Calculated properties

Q: What does PET-OMat-S (machine-learned potential) give for CdCoO2 in R-3m, rhombohedral?
A: The compression modulus is 140 GPa.